Simulation summary

Calculations on an α-In2Se3-type monolayer of GaInS3 (S-Ga-S-In-S from the bottom) (the polar form is the one with its fourfold metal below, in a form that is polar, but stacked as AbBaC, on the polar form's lattice) with LDA (remark: not checked against measurements) yield a relative energy with respect to the polar structure of 5.05 meV per 5-atom cell. With LDA, we obtain for an α-In2Se3-type monolayer of AlInSe3 (Se-Al-Se-In-Se from the bottom) (the polar form is the one with its fourfold metal below, in a form with sixfold metals and the middle anion off-centre, on its own relaxed lattice) (remark: not checked against measurements) a relative energy with respect to the polar structure of -16.02 meV per 5-atom cell. Calculations on a single layer of In2S3 adopting an α-In2Se3-type lattice (at +1% biaxial strain, in a form with sixfold metals and the middle anion off-centre, on the polar form's lattice) with LDA (remark: not checked against measurements) yield a relative energy with respect to the polar structure of -20.77 meV per 5-atom cell. Calculations on an α-In2Se3-type monolayer of AlInS3 (S-Al-S-In-S from the bottom) (vs. polar structure (tetrahedral metal below), AbCaB phase with octahedral metals and centred middle anion, lattice relaxed separately) with r2SCAN (remark: not checked against measurements) yield a relative energy with respect to the polar structure of 310.20 meV per 5-atom cell. With r2SCAN, we obtain for an α-In2Se3-type monolayer of AlGaSe2Te with Se-Al-Te-Ga-Se stacking from the bottom (AbBaC polar variant, separately relaxed lattice constant, reference polar form with tetrahedral metal at the bottom) (remark: not checked against measurements; the gap closes away from the polar form, so it's sensitive to the k-mesh; the polar form is unstable) a relative energy with respect to the polar structure of -19.84 meV per 5-atom cell. Calculations on an α-In2Se3-type monolayer of AlGaSeTe2 with Te-Al-Se-Ga-Te stacking from the bottom (the polar form is the one with its fourfold metal below, in a form with both metals fourfold, on its own relaxed lattice) with r2SCAN+rVV10 (remark: not checked against measurements; the gap closes away from the polar form, so it's sensitive to the k-mesh; the polar form is unstable) yield a relative energy with respect to the polar structure of -181.72 meV per 5-atom cell.